Crystal, Symmetry, System, Functional, Remark, Computed band gap [eV], lab value
PbHgTe2, C2/m, -2.4% biaxial strain in the (010) plane, HSE06, -, 0.0, -
CSe2, Pa-3, P = 0.5 GPa, LDA, -, 1.9, -
Al3Rh2, I4/mmm, -, AM05, -, 0.0, -
Ta7W3, C2/m, fixed Nb3Ta7 cell, r2SCAN+rVV10, -, 0.0, -
Mo2TiS6, Cm, -, r2SCAN+D3(BJ), doubtful: the gap is so narrow that the bands may be crossed or inverted, 0.0, -
Cd3Hf9CN2, P-3m1, fixed Ti9Cd3CN2 cell, r2SCAN, -, 0.0, -
Zn4Pb4S7Se, P3m1, fixed Pb4Cd4S7Se cell, r2SCANh, -, 1.3, -
Ga2Y2Se, R-3m, -1.5% isotropic strain within the (0001) plane, PBEsol, -, 0.0, -
Cu2IrCoHf2Sc2, P-4m2, +4.5% isotropic strain within the (100) plane, optPBE-vdW, -, 0.0, -
Ar, Im-3m, P = 2 GPa, rVV10, -, 8.6, "Ar (solid, Fm-3m) at ambient pressure: band gap = 14.3 eV (solid, not at room temperature)"
InSiTe3, -, "2D sheet, biaxial in-plane strain ε = -1.5%", HSE06, -, 1.5, -
Rh2FeS4, P-1, +1% uniaxial strain parallel to [001], HSE06, -, 0.0, -
Ag5Cu, P4/mmm, -, LDA, -, 0.0, -
Pd6ZnTa, P-6m2, -, HSEsol, -, 0.0, -
PbH3Br, Cmc21, P = 2.5 GPa, HSE06+D3, -, 3.9, -
IrRbPO6, P312, -, r2SCAN, -, 0.0, -
Al2SSe2, I41md, -1.2% uniaxial strain parallel to [110], HSE06, -, 3.6, -
C6H12S2, P-1, P = 0.5 GPa, GW (G₀W₀@HSE06), -, 5.2, -
Cd3STe2, Imm2, -, HSE06, -, 1.4, -
VBSe, R-3m, fixed NbBSe cell, HSE06, -, 0.0, -
C7H9NO6S, P-1, at 1 GPa, LC-ωPBE, -, 9.2, -
Sc2YS3, P-3m1, "uniaxially strained by -3% along [11-20], zero transverse strain", mTASK, -, 0.0, -
ordered Sr0.5Ca0.5P2, C2, P = 1 GPa, HSE06, -, 0.0, -
Ga2Ru4MnMg, P4/mmm, "P4/mmm ordered phase, 33% dissimilar pairs", OFR2, -, 0.0, -
Ba3CoNb2O9, P-3m1, +6.75% shear strain between [0001] and [11-20], AM05, -, 0.0, -
HgKO, C2/m, -, HSE06@PBE, -, 1.6, -
orthorhombic tridymite (SiO2), C2221, -, DSH, -, 10.6, SiO2 (phase not stated): band gap = 9.0 eV (indirect)
Zn2BeSe2Te, P3m1, "+2.25% biaxial strain in (10-10), no Poisson relaxation", PBEsol, -, 0.5, -
Mn2HfCa3O9, P-3m1, -, HSE06, -, 3.4, -
SrLu2HfO6, R-3, -, MS2, -, 4.1, -
Zn2Cd2MgO5, I-4m2, -0.8% isotropic strain within the (001) plane, r2SCAN, -, 0.8, -
SrAsH, R3m, "+1.5% biaxial strain in (0001), no Poisson relaxation", HSE06, -, 1.4, -